Computed values

| crystal | case | theory | remark | result |
|---|---|---|---|---|
| otherwise Cl-covered Ge(001) with a (2×1) reconstruction | reaction SiH3CH3(g) → SiH3* + CH3* (dissociative adsorption) at the two atoms of one dimer (bare Ge and bare Ge), in-plane supercell area 2.56 nm² | transition-state theory on HSE06-D3(BJ)//r2SCAN+rVV10 | r2SCAN+rVV10 missed its lab check on barriers; a higher saddle may lie on the way | lg(r/s⁻¹) per free surface site, gas → TS, 1 Torr, 300 °C -5.0; lg(r/s⁻¹) per free surface site, gas → TS, 1 Torr, 400 °C -4.0; lg(r/s⁻¹) per free surface site, gas → TS, 1 Torr, 500 °C -3.3; lg(k/s⁻¹), adsorbed state → TS, at 300 °C -2.6; lg(k/s⁻¹), adsorbed state → TS, at 400 °C -0.5; lg(k/s⁻¹), adsorbed state → TS, at 500 °C 1.2 |
| amorphous SiO2 (1.4 free OH per nm²) | ligand transfer O* + WOF4 → O-WOF3* + F*, which hands F to a top Si atom (originally bonded to 4 O), 1.45 nm² slab cell | transition-state theory on r2SCAN+rVV10 | not checked against measurements; a higher saddle may lie on the way; one patch of a glass that a learned potential made; the site is in a strained three-membered ring; the surface is metastable, as it has a lower form | log10 of the pseudo-first-order rate constant in s⁻¹ per free site, from the gas at 1 Torr and 150 °C 2.2; log10 of the pseudo-first-order rate constant in s⁻¹ per free site, from the gas at 1 Torr and 250 °C 1.9; log10 of the pseudo-first-order rate constant in s⁻¹ per free site, from the gas at 1 Torr and 350 °C 1.7; log10 of the rate coefficient in s⁻¹ for crossing the activation barrier from the adsorbed state, 150 °C 2.7; log10 of the rate coefficient in s⁻¹ for crossing the activation barrier from the adsorbed state, 250 °C 4.7; log10 of the rate coefficient in s⁻¹ for crossing the activation barrier from the adsorbed state, 350 °C 6.0 |
| Si(111) whose top-layer Si atoms each carry one Cl | etch step H(g) → H (on the site's own Si), with the surface's Si-Si (the named bond) parted (the first reaction of H• near the Si-Si back bond of (*Si)2SiCl2; once the site has reacted with 1 Cl2), 1.15 nm² slab cell | transition-state theory on rev-vdW-DF2//r2SCAN+rVV10 | r2SCAN+rVV10 missed its lab check on barriers; an adsorbed atom starts beneath the surface; another bond may react more easily; includes the strain of a crowded layer; semilocal DFT tends to lower or remove radicals' barriers | log10 of the pseudo-first-order rate constant in s⁻¹ per free site, from the gas at 1 Torr and 25 °C 3.8; log10 of the pseudo-first-order rate constant in s⁻¹ per free site, from the gas at 1 Torr and 250 °C 4.5; log10 of the pseudo-first-order rate constant in s⁻¹ per free site, from the gas at 1 Torr and 600 °C 4.8 |
| bare InAs(110) | reaction Bi(CH3)3(g) → Bi(CH3)2* + CH3* (dissociative adsorption; Bi(CH3)2 goes to the As atom and CH3 to the In atom) at two bonded surface atoms (bare In and bare As), in-plane supercell area 1.57 nm² | transition-state theory on r2SCAN+rVV10 | this method missed its lab check on barriers; a higher saddle may lie on the way; a lower path may exist | lg(r/s⁻¹) per free surface site, gas → TS, 1 Torr, 400 °C -4.2; lg(r/s⁻¹) per free surface site, gas → TS, 1 Torr, 550 °C -3.3; lg(r/s⁻¹) per free surface site, gas → TS, 1 Torr, 700 °C -2.6; lg(k/s⁻¹), adsorbed state → TS, at 400 °C 2.2; lg(k/s⁻¹), adsorbed state → TS, at 550 °C 4.0; lg(k/s⁻¹), adsorbed state → TS, at 700 °C 5.3 |
| β-Si3N4(0001) with 6.0 NH2 and 6.0 NH per nm² | reaction N-SiH(NMe2)2* + NH2 → N-SiH(NH2)(NMe2)* + NMe2 (ligand's substitution by a radical; following N-H* + SiH(NMe2)3 → N-SiH(NMe2)2* + HNMe2; the grafted Si is bonded to one NH of the surface), 1.50 nm² cell | transition-state theory on rev-vdW-DF2//r2SCAN+rVV10 | not checked against measurements; a barrierless path may exist | lg(r/s⁻¹) per free surface site, gas → TS, 1 Torr, 100 °C 3.9; lg(r/s⁻¹) per free surface site, gas → TS, 1 Torr, 200 °C 3.5; lg(r/s⁻¹) per free surface site, gas → TS, 1 Torr, 300 °C 3.2; lg(r/s⁻¹) per free surface site, gas → TS, 1 Torr, 400 °C 3.1 |
| otherwise H-covered Ge(001) with a (2×1) reconstruction | reaction Si3H8(g) → Si2H5* + SiH3* (dissociative adsorption; Si2H5 goes to the Ge atom and SiH3 to the Sn atom) at the two atoms of one dimer (bare Ge and bare Sn), in-plane supercell area 2.56 nm² | transition-state theory on HSE06-D3(BJ)//r2SCAN+rVV10 | r2SCAN+rVV10 missed its lab check on barriers; one fragment hasn't reached its own site | lg(r/s⁻¹) per free surface site, gas → TS, 1 Torr, 300 °C 3.8; lg(r/s⁻¹) per free surface site, gas → TS, 1 Torr, 400 °C 3.3; lg(r/s⁻¹) per free surface site, gas → TS, 1 Torr, 500 °C 2.9; lg(k/s⁻¹), adsorbed state → TS, at 300 °C 8.9; lg(k/s⁻¹), adsorbed state → TS, at 400 °C 9.4; lg(k/s⁻¹), adsorbed state → TS, at 500 °C 9.7 |
| adsorbate-free α-Al2O3(1-102) | etch step CH2F2(g) → CH2F (on 1 Al and 1 O) + F (on 1 Al) (CH2F2 breaking its C-F bond), A_cell = 1.22 nm² | transition-state theory on rev-vdW-DF2//r2SCAN+rVV10 | not checked against measurements | common logarithm of the rate in s⁻¹ per empty site for crossing the barrier from the gas at 1 Torr and 250 °C -4.3; common logarithm of the rate in s⁻¹ per empty site for crossing the barrier from the gas at 1 Torr and 600 °C -1.8; log₁₀[k(25 °C)/s⁻¹] for reaction from the adsorbed complex -8.7; log₁₀[k(250 °C)/s⁻¹] for reaction from the adsorbed complex 0.8; log₁₀[k(600 °C)/s⁻¹] for reaction from the adsorbed complex 5.8 |